Computed values

Q: What does DFT (PBEsol) give for trigonal ordered In0.25Al0.75N (P3m1)?
A: The theoretical bandgap energy is 1.38 eV.

Task: estimate the DFT (PBEsol) result for orthorhombic RuMo3Si8 (Cmmm).
Answer: theoretical bandgap energy 0.00 eV

Q: What does DFT (PBE) give for the (100) surface of monoclinic ordered Zr0.8Ti0.2C (C2/m) (4.7 Å thick film)?
A: The theoretical bandgap energy is 0.00 eV.

Q: What does DFT (PBE) give for the (001) surface of rock-salt MgS (Fm-3m) (7.8 Å thick film)?
A: The theoretical bandgap energy is 2.74 eV.